| Compound | Case | Theory | Remark | Result |
|---|---|---|---|---|
| HfO2 (amorphous, 6.7 surface F per nm²) | reaction C4H9S* → C4H8 + S* + H* at a full inhibitor layer of butanethiol (bound by BuSH + F* → C4H9S* + HF; 4.2 per nm²), 1.19 nm² supercell | optB88-vdW//r2SCAN+rVV10 | r2SCAN+rVV10 missed its lab check on layers' densities and losses; one patch of a glass that a learned potential made; the slab has a lower form | barrier height 2.21 eV; heat of reaction at the DFT energy level (ΔE), to adsorbed products 1.19 eV; reaction energy to the separated products 1.88 eV; byproduct desorption energy, E_des 0.69 eV |
| a-SiO2 with a surface OH coverage of 4.1 per nm² | bis(1-dimethylamino-2-propoxo)nickel adsorbed on a full inhibitor layer of (dimethylamino)trimethylsilane (bound by SiMe3(NMe2) + H* → SiC3H9* + C2H7N; 2.8 per nm²), less one molecule per cell,, 1.45 nm² supercell | ωB97M-V//r2SCAN+rVV10 | not checked against measurements; one patch of a glass that a learned potential made; the slab has a lower form | adsorption energy for molecular (undissociated) adsorption, negative if favorable -1.06 eV |